Simulation summary

Task: estimate the r2SCAN+rVV10 result for a polar tetragonal (P4mm) PbTiO3(001) slab between the (001) faces of two short-circuited platinum electrodes (17 cation planes thick, ending in TiO2, at -2% biaxial strain, fcc Pt strained to fit the film, abrupt single-domain model, planes counted from the interface that the polarization points away from) (remark: not checked against measurements).
Answer: out-of-plane polar shift between the cation and anion sublattices at cation layer 13 0.46 Å, out-of-plane polar shift between the cation and anion sublattices at cation layer 14 0.66 Å, out-of-plane polar shift between the cation and anion sublattices at cation layer 15 0.46 Å, out-of-plane polar shift between the cation and anion sublattices at cation layer 16 0.66 Å and out-of-plane polar shift between the cation and anion sublattices at cation layer 17 0.56 Å